Calculated properties

When the reaction O-H* + MoOF4 → O-MoOF3* + HF at a full inhibitor layer of acetic acid (bound by AcOH + OH* → C2H3O2* + H2O; 5.4 per nm²), less one molecule per cell, on a-Al2O3 with a surface OH coverage of 7.2 per nm² (1.11 nm² cell) is calculated with r²SCAN+rVV10 (remark: one patch of a glass that a learned potential made; the reference layer relaxed to a lower form; the slab has a lower form), the net Bader charge of the reacting O atom at the TS is -1.41 e, the net Bader charge of the reacting H atom at the TS is 0.68 e, the net Bader charge of the reacting Mo atom at the TS is 2.94 e and the net Bader charge of the reacting F atom at the TS is -0.71 e.